Computed values

We ran r2SCAN on PbTi$_3$O$_7$ (space group P2$_1$/m, no. 11) and found that its mean sound velocity (Debye average) is 3.96 km s⁻¹, its maximum sound velocity over all directions is 7.43 km s⁻¹, its min. single-crystal sound speed (all directions) is 3.14 km s⁻¹, its longitudinal acoustic impedance of the polycrystalline aggregate is 37.8 MRayl and its amorphous limit of the lattice thermal conductivity at 300 K from the Cahill model is 1.19 W/m·K.

We ran r2SCAN+rVV10 on BeCdSn2P4 (space group I-4) and found that its mean sound velocity (Debye average) is 3.33 km s⁻¹, its maximum sound velocity over all directions is 5.68 km s⁻¹, its min. single-crystal sound speed (all directions) is 2.45 km s⁻¹, its longitudinal acoustic impedance of the polycrystalline aggregate is 24.0 MRayl and its amorphous limit of the lattice thermal conductivity at 300 K from the Cahill model is 0.73 W/m·K.

When Cs$_6$OCl$_4$ (space group R$\bar{3}$c, no. 167) is calculated with r2SCAN, the mean sound velocity (Debye average) is 1.58 km s⁻¹, the maximum sound velocity over all directions is 2.71 km s⁻¹, the min. single-crystal sound speed (all directions) is 1.31 km s⁻¹, the longitudinal acoustic impedance of the polycrystalline aggregate is 9.2 MRayl and the amorphous limit of the lattice thermal conductivity at 300 K from the Cahill model is 0.25 W/m·K.

We ran r2SCAN on Zr$_2$GeTe (space group P6$_3$/mmc, no. 194) (remark: metallic, and in good metals electrons carry most of the heat) and found that its mean sound velocity (Debye average) is 3.14 km s⁻¹, its maximum sound velocity over all directions is 5.53 km s⁻¹, its min. single-crystal sound speed (all directions) is 2.41 km s⁻¹, its longitudinal acoustic impedance of the polycrystalline aggregate is 35.5 MRayl and its amorphous limit of the lattice thermal conductivity at 300 K from the Cahill model is 0.69 W/m·K.